DFT results

According to PET-OMat-S (machine-learned potential), a CoPtNi(110) slab in I4mm (thickness t = 3.7 Å) has a specific surface energy of 2.16 J/m^2.
According to PBEsol, a KMgNiO6I(11-20) slab in P312 (thickness t = 5.2 Å) has a specific surface energy of 0.60 J/m^2.